Relaxed structures from a DFT study of the In vacancy at the In core of the 90° Shockley partial in InP (F-43m)

They can include metastable forms and reference structures, such as a clean host or a free molecule. Learned potentials proposed many of the starting structures, and made any amorphous part.

The defect in the dipole's cell (In287P288, charge -1), relaxed in r2SCAN:
575
Lattice="20.4103 -20.5032 0.021 22.9027 20.5032 -0.0398 0 0 16.707" pbc="T T T"
In 23.64 -16.658 0.016
P 16.282 -14.092 0.019
In 18.704 -13.235 0.016
P 11.419 -10.662 0.039
P 18.675 -10.674 0.014
In 13.848 -9.791 0.007
In 21.089 -9.817 0.005
P 21.138 -7.257 0.004
In 16.328 -6.384 0.004
In 30.707 -6.427 0.016
In 9.001 -6.261 0.048
P 30.787 -3.858 0.005
P 37.703 -3.929 0.001
In 3.999 -2.966 0.032
In 1.174 0.433 -0.001
P 36.882 2.938 0
In 39.3 3.854 -0.02
P 17.401 6.408 -0.012
P 24.588 6.427 -0.01
P 31.879 6.367 0.045
In 19.793 7.265 -0.017
In 27.01 7.281 0.002
In 34.305 7.261 0.005
P 19.831 9.821 -0.002
P 27.062 9.843 0
In 15.041 10.616 0.021
In 22.229 10.693 -0.01
In 29.483 10.722 0.021
P 22.194 13.253 -0.011
P 29.487 13.286 0.008
In 17.398 14.023 -0.005
In 24.603 14.115 -0.011
P 24.482 16.673 -0.024
In 19.652 17.495 -0.025
P 8.988 -3.705 0.059
In 11.463 -2.596 0.108
P 3.611 -0.422 0.055
In 14.206 0.532 0.099
In 31.859 3.788 0.116
P 15.012 13.168 0.081
In 8.695 0.529 0.23
In 33.191 -3.083 0.287
P 33.938 -0.612 0.905
In 11.495 0.18 1.032
P 36.012 -0.625 1.749
P 29.455 -10.698 2.05
P 12.824 -3.849 2.031
P 30.042 -0.489 2.003
P 15.713 -0.433 2.011
P 22.908 -0.419 2.046
In 40.879 0.45 2.042
In 25.354 0.451 1.985
P 11.393 2.866 1.976
In 6.748 3.93 2.043
In 13.688 3.88 2.022
In 9.079 7.251 1.983
P 22.88 20.067 2.043
P 17.633 -17.506 2.098
In 20.047 -16.647 2.101
P 19.915 -14.092 2.101
P 27.077 -14.028 2.066
In 15.033 -13.264 2.109
In 22.322 -13.237 2.094
P 15.035 -10.689 2.108
P 22.285 -10.678 2.091
In 31.86 -9.905 2.072
In 10.212 -9.752 2.132
In 17.461 -9.819 2.105
In 24.681 -9.807 2.085
P 31.85 -7.363 2.082
P 17.516 -7.254 2.106
P 24.72 -7.252 2.083
P 10.244 -7.176 2.125
In 12.712 -6.366 2.098
In 19.939 -6.398 2.094
In 27.121 -6.413 2.076
P 27.228 -3.854 2.07
P 5.251 -3.798 2.13
P 20.093 -3.838 2.092
In 36.522 -3.139 2.104
In 15.259 -2.961 2.087
In 22.512 -2.963 2.073
In 29.624 -3.032 2.089
In 7.685 -2.882 2.14
In 4.84 0.434 2.139
In 18.111 0.41 2.059
P 4.395 2.98 2.083
P 18.448 2.965 2.052
P 25.686 2.998 2.055
In 35.546 3.724 2.087
In 20.844 3.843 2.062
In 28.144 3.83 2.071
P 35.506 6.32 2.08
P 13.818 6.431 2.061
P 20.979 6.404 2.072
P 28.232 6.397 2.083
In 16.214 7.24 2.078
In 30.668 7.247 2.138
In 23.381 7.28 2.077
P 16.239 9.793 2.105
P 23.432 9.841 2.081
P 30.703 9.825 2.106
In 18.628 10.655 2.088
In 25.846 10.707 2.085
P 18.592 13.212 2.092
P 25.826 13.268 2.081
In 20.979 14.088 2.079
In 28.247 14.147 2.089
P 20.853 16.647 2.064
In 23.244 17.518 2.06
In 34.231 -6.543 2.215
P 7.277 -0.346 2.232
P 33.029 2.889 2.254
P 34.173 -4.002 2.407
In 32.349 0.421 2.647
P 12.167 -0.417 3.671
In 28.815 0.432 4.037
In 37.107 0.43 4
In 10.274 3.93 4.004
In 28.256 -9.874 4.142
In 11.68 -2.885 4.104
P 26.424 -0.43 4.124
P 39.592 -0.432 4.067
In 14.548 0.387 4.108
In 21.712 0.439 4.149
P 14.885 2.957 4.085
P 22.048 2.988 4.144
P 7.868 3.121 4.141
In 17.267 3.818 4.138
In 39.298 3.841 4.141
In 24.47 3.858 4.144
P 10.245 6.479 4.093
In 12.641 7.279 4.139
In 19.653 17.529 4.141
P 21.229 -17.518 4.193
In 23.629 -16.657 4.187
P 16.277 -14.103 4.196
P 23.508 -14.1 4.183
In 18.7 -13.244 4.189
In 25.898 -13.231 4.172
P 11.42 -10.682 4.211
P 18.677 -10.684 4.188
P 25.852 -10.68 4.171
In 13.847 -9.801 4.213
In 21.09 -9.825 4.181
P 21.139 -7.265 4.178
P 28.254 -7.328 4.16
P 13.888 -7.238 4.218
In 30.666 -6.59 4.176
In 16.316 -6.367 4.199
In 23.542 -6.393 4.17
In 9.043 -6.224 4.209
P 30.647 -4.065 4.16
P 37.715 -3.899 4.206
P 16.451 -3.805 4.208
P 23.682 -3.836 4.162
P 9.08 -3.629 4.216
In 3.958 -2.979 4.199
In 18.897 -2.966 4.182
In 26.087 -2.979 4.156
P 3.559 -0.436 4.183
P 19.27 -0.422 4.183
In 1.157 0.435 4.164
P 29.342 2.952 4.182
P 36.854 2.973 4.157
P 17.391 6.381 4.164
P 24.598 6.421 4.158
In 19.784 7.246 4.161
In 34.305 7.239 4.176
In 27.02 7.285 4.166
P 12.641 9.824 4.159
P 19.825 9.804 4.171
P 27.076 9.853 4.169
In 15.049 10.611 4.199
In 22.22 10.68 4.17
In 29.501 10.741 4.185
P 22.182 13.239 4.167
P 29.517 13.318 4.173
In 17.401 14.046 4.186
In 24.587 14.101 4.165
P 24.452 16.656 4.155
In 31.841 3.776 4.337
P 31.872 6.353 4.251
P 15.033 13.153 4.258
In 8.294 0.587 4.394
In 32.933 -3.12 4.485
P 32.252 -0.629 5.126
In 10.809 0.578 5.561
P 30.17 -0.625 5.946
P 36.139 -0.495 6.146
P 11.409 3.032 6.102
P 29.447 -10.664 6.242
In 29.587 -3.121 6.234
P 22.896 -0.42 6.242
In 40.845 0.434 6.166
In 25.314 0.466 6.235
P 18.454 2.972 6.229
P 25.664 3.009 6.245
In 20.858 3.838 6.234
In 6.748 3.898 6.245
In 13.793 3.85 6.182
In 28.108 3.86 6.242
P 13.824 6.412 6.213
P 20.986 6.401 6.247
In 9.056 7.292 6.183
In 23.389 7.269 6.247
P 20.848 16.66 6.235
In 23.24 17.528 6.241
P 22.879 20.08 6.22
P 17.607 -17.518 6.275
In 20.027 -16.66 6.28
P 19.906 -14.102 6.281
P 27.074 -14.053 6.271
In 15.077 -13.229 6.295
In 22.315 -13.247 6.273
P 15.061 -10.667 6.302
P 22.28 -10.687 6.271
In 31.854 -9.873 6.27
In 10.219 -9.759 6.296
In 17.483 -9.812 6.28
In 24.677 -9.818 6.259
P 17.535 -7.253 6.276
P 24.71 -7.264 6.26
P 31.85 -7.331 6.289
P 10.234 -7.176 6.3
In 19.954 -6.396 6.268
In 27.114 -6.446 6.253
In 12.677 -6.298 6.292
P 27.194 -3.89 6.254
P 5.214 -3.84 6.281
P 20.108 -3.84 6.26
P 12.742 -3.718 6.308
In 22.523 -2.965 6.255
In 36.518 -3.045 6.279
In 7.634 -2.925 6.272
In 15.236 -2.912 6.301
P 15.567 -0.364 6.343
In 4.621 0.426 6.32
In 18.037 0.428 6.271
P 4.376 2.986 6.265
In 35.64 3.846 6.289
P 28.221 6.42 6.264
P 35.556 6.405 6.268
In 16.217 7.243 6.252
In 30.655 7.273 6.314
P 16.241 9.795 6.287
P 23.431 9.83 6.256
P 30.7 9.845 6.282
In 18.634 10.65 6.26
In 25.844 10.688 6.257
P 18.601 13.204 6.265
P 25.809 13.247 6.253
In 20.982 14.099 6.253
In 28.227 14.111 6.252
In 34.243 -6.525 6.36
P 6.976 -0.444 6.359
P 33.216 2.942 6.436
P 34.199 -3.979 6.482
In 33.85 0.466 6.822
P 10.571 -0.43 7.958
P 26.616 -0.419 8.249
In 29.108 0.444 8.187
In 37.377 0.406 8.185
In 10.277 3.921 8.18
In 25.895 -13.197 8.347
P 25.874 -10.645 8.348
In 28.277 -9.811 8.332
P 28.307 -7.255 8.347
In 23.549 -6.385 8.349
P 23.697 -3.824 8.343
In 18.917 -2.977 8.35
In 26.103 -2.952 8.336
In 11.282 -2.883 8.288
P 19.287 -0.435 8.329
P 39.77 -0.446 8.304
In 21.704 0.445 8.32
P 7.93 2.988 8.307
P 22.044 2.993 8.33
P 29.378 2.985 8.31
P 14.983 3.105 8.297
In 39.303 3.847 8.343
In 17.357 3.899 8.324
In 24.463 3.869 8.334
P 17.433 6.444 8.339
P 24.587 6.425 8.344
P 10.245 6.465 8.263
In 12.649 7.258 8.294
In 19.823 7.285 8.338
P 12.649 9.802 8.323
In 22.239 10.701 8.344
P 22.195 13.259 8.343
In 17.401 14.031 8.349
In 24.602 14.115 8.343
P 24.476 16.672 8.33
In 19.655 17.5 8.333
P 21.226 -17.521 8.372
In 23.623 -16.656 8.371
P 16.288 -14.099 8.384
P 23.512 -14.095 8.364
In 18.707 -13.238 8.374
P 11.418 -10.658 8.394
P 18.682 -10.677 8.371
In 13.841 -9.773 8.384
In 21.094 -9.818 8.36
P 21.144 -7.257 8.358
P 13.884 -7.196 8.38
In 8.964 -6.35 8.391
In 16.331 -6.384 8.363
In 30.708 -6.428 8.368
P 30.788 -3.86 8.359
P 37.706 -3.923 8.357
P 8.864 -3.796 8.394
P 16.475 -3.83 8.353
In 3.99 -2.968 8.378
In 1.143 0.429 8.39
In 8.206 0.413 8.395
P 36.883 2.937 8.358
P 31.879 6.368 8.4
In 27.01 7.274 8.356
In 34.307 7.262 8.359
P 19.843 9.838 8.351
P 27.054 9.835 8.354
In 15.044 10.631 8.373
In 29.476 10.697 8.373
P 15.014 13.182 8.435
P 29.45 13.259 8.354
P 3.575 -0.428 8.474
In 14.508 0.592 8.507
In 31.859 3.789 8.469
In 33.192 -3.084 8.641
P 33.938 -0.612 9.259
In 12.005 0.652 9.738
P 36.01 -0.626 10.105
In 25.358 0.455 10.336
P 11.407 3.095 10.279
In 13.776 3.963 10.35
P 27.084 -14.062 10.42
P 22.29 -10.679 10.446
P 29.448 -10.673 10.416
In 31.86 -9.899 10.429
In 24.684 -9.806 10.436
P 31.85 -7.359 10.44
P 24.723 -7.251 10.435
In 19.946 -6.397 10.446
In 27.124 -6.412 10.431
In 12.673 -6.228 10.442
P 27.23 -3.853 10.424
P 20.101 -3.836 10.443
P 12.727 -3.622 10.369
In 22.519 -2.957 10.426
In 29.626 -3.032 10.443
In 15.275 -2.927 10.426
P 30.041 -0.488 10.355
P 22.912 -0.413 10.397
In 40.888 0.447 10.421
P 4.403 2.974 10.434
P 18.479 2.98 10.418
P 25.689 3.002 10.411
In 35.546 3.728 10.443
In 28.148 3.834 10.425
In 6.762 3.89 10.368
In 20.872 3.855 10.426
P 35.506 6.325 10.436
P 20.992 6.414 10.432
P 28.237 6.403 10.439
P 13.835 6.495 10.405
In 9.061 7.286 10.354
In 16.242 7.27 10.426
In 23.393 7.288 10.436
P 23.439 9.849 10.437
In 18.64 10.669 10.441
In 25.852 10.713 10.442
P 18.598 13.223 10.448
P 25.829 13.276 10.436
In 20.986 14.095 10.436
In 28.251 14.149 10.448
P 20.86 16.653 10.422
In 23.253 17.521 10.421
P 22.893 20.069 10.448
P 17.639 -17.51 10.46
In 20.052 -16.649 10.467
P 19.919 -14.095 10.46
In 15.032 -13.26 10.466
In 22.324 -13.238 10.452
P 15.039 -10.681 10.467
In 17.466 -9.818 10.458
In 10.223 -9.741 10.488
P 17.522 -7.253 10.459
P 10.242 -7.153 10.482
P 5.253 -3.791 10.481
In 36.522 -3.139 10.46
In 7.684 -2.894 10.531
P 15.812 -0.426 10.478
In 4.866 0.434 10.533
In 18.203 0.422 10.466
In 30.673 7.255 10.493
P 16.249 9.817 10.458
P 30.71 9.837 10.463
In 34.231 -6.54 10.572
P 33.029 2.892 10.608
P 7.359 -0.338 10.678
P 34.173 -4 10.763
In 32.347 0.423 11
P 12.081 -0.192 12.245
P 39.582 -0.435 12.426
In 28.816 0.436 12.389
In 37.101 0.432 12.354
P 14.896 2.987 12.425
In 10.261 3.969 12.373
P 16.28 -14.104 12.545
P 23.513 -14.104 12.539
In 18.701 -13.243 12.543
In 25.899 -13.23 12.515
P 18.68 -10.684 12.54
P 25.854 -10.68 12.52
In 28.254 -9.866 12.512
In 21.092 -9.824 12.532
In 13.836 -9.746 12.542
P 21.142 -7.265 12.529
P 28.253 -7.322 12.521
P 13.865 -7.164 12.535
In 30.666 -6.588 12.534
In 16.316 -6.36 12.544
In 23.543 -6.39 12.521
P 30.646 -4.063 12.516
P 16.444 -3.801 12.544
P 23.685 -3.833 12.515
In 18.899 -2.965 12.528
In 26.089 -2.975 12.509
P 26.426 -0.426 12.476
In 14.596 0.432 12.546
In 21.752 0.443 12.521
P 22.06 2.994 12.512
P 29.345 2.956 12.537
P 36.855 2.974 12.511
P 7.882 3.144 12.509
In 17.29 3.833 12.497
In 39.299 3.84 12.496
In 24.48 3.864 12.504
P 17.393 6.392 12.517
P 24.606 6.428 12.517
P 10.255 6.5 12.451
In 12.655 7.289 12.502
In 19.789 7.254 12.519
In 27.027 7.294 12.523
In 34.308 7.253 12.531
P 12.643 9.829 12.517
P 19.829 9.811 12.526
P 27.083 9.864 12.526
In 22.226 10.688 12.527
In 29.508 10.753 12.544
P 22.194 13.248 12.523
P 29.524 13.335 12.533
In 17.402 14.045 12.543
In 24.601 14.112 12.525
P 24.476 16.669 12.513
In 19.653 17.528 12.497
P 21.254 -17.519 12.551
In 23.656 -16.661 12.554
P 11.422 -10.664 12.569
In 9.052 -6.22 12.581
P 37.716 -3.901 12.561
P 9.074 -3.616 12.595
In 3.986 -2.967 12.57
In 11.613 -2.777 12.554
P 3.663 -0.416 12.613
P 19.321 -0.428 12.58
In 1.228 0.437 12.55
P 31.876 6.363 12.606
In 15.053 10.612 12.557
P 15.034 13.153 12.614
In 31.843 3.783 12.69
In 32.931 -3.118 12.841
In 8.459 0.688 12.834
P 32.25 -0.628 13.479
P 10.891 0.648 13.932
P 30.168 -0.624 14.299
P 11.33 2.825 14.368
P 36.129 -0.498 14.497
In 40.849 0.437 14.512
In 13.753 3.757 14.541
P 17.615 -17.515 14.626
In 20.037 -16.659 14.632
P 19.907 -14.101 14.633
P 27.08 -14.02 14.619
In 15.074 -13.219 14.633
In 22.316 -13.246 14.627
P 15.056 -10.656 14.62
P 22.279 -10.686 14.623
P 29.455 -10.672 14.603
In 31.859 -9.875 14.633
In 17.48 -9.808 14.627
In 24.674 -9.817 14.608
P 17.532 -7.252 14.62
P 24.707 -7.262 14.612
P 31.851 -7.333 14.646
In 19.952 -6.398 14.617
In 27.11 -6.442 14.611
In 12.679 -6.23 14.643
P 27.192 -3.887 14.609
P 5.263 -3.798 14.647
P 20.105 -3.843 14.608
In 29.585 -3.119 14.589
In 22.521 -2.968 14.607
In 36.516 -3.046 14.632
In 15.23 -2.913 14.642
P 22.919 -0.426 14.61
In 18.037 0.424 14.642
In 25.329 0.468 14.595
P 4.417 2.981 14.622
P 18.441 2.97 14.595
P 25.671 3.012 14.603
In 20.849 3.839 14.595
In 35.639 3.85 14.64
In 6.765 3.943 14.636
In 28.113 3.866 14.598
P 13.782 6.338 14.568
P 20.984 6.402 14.604
P 28.226 6.426 14.619
P 35.556 6.409 14.619
In 16.183 7.199 14.608
In 9.073 7.283 14.563
In 23.389 7.276 14.603
P 16.226 9.761 14.641
P 23.439 9.838 14.611
P 30.707 9.858 14.639
In 18.619 10.632 14.615
In 25.853 10.705 14.615
P 18.597 13.189 14.619
P 25.834 13.268 14.61
In 20.978 14.092 14.607
In 28.257 14.145 14.625
P 20.852 16.654 14.588
In 23.246 17.526 14.596
P 22.883 20.077 14.561
In 10.224 -9.735 14.659
P 10.249 -7.15 14.666
In 34.243 -6.527 14.717
P 12.738 -3.652 14.694
In 7.694 -2.885 14.698
P 15.571 -0.367 14.742
In 4.869 0.437 14.717
In 30.659 7.285 14.669
P 34.197 -3.982 14.837
P 33.216 2.945 14.789
P 7.311 -0.35 14.862
In 33.846 0.469 15.176
In 29.111 0.443 16.543
In 37.371 0.406 16.53
P 39.761 -0.451 16.642
P 26.622 -0.421 16.609
In 10.284 3.806 16.626
P 10.273 6.379 16.603
P 21.238 -17.518 16.719
P 23.515 -14.095 16.713
In 25.891 -13.181 16.701
P 25.871 -10.632 16.699
In 28.279 -9.813 16.688
P 28.306 -7.256 16.7
P 13.895 -7.23 16.694
In 23.544 -6.389 16.703
P 16.474 -3.834 16.7
P 23.693 -3.827 16.697
In 18.908 -2.986 16.698
In 26.098 -2.952 16.691
P 19.296 -0.446 16.684
In 21.705 0.441 16.675
P 7.893 3.021 16.69
P 14.901 3.027 16.666
P 22.04 2.99 16.684
P 29.38 2.984 16.664
In 17.28 3.856 16.679
In 24.459 3.87 16.687
In 12.652 7.23 16.663
P 12.649 9.776 16.678
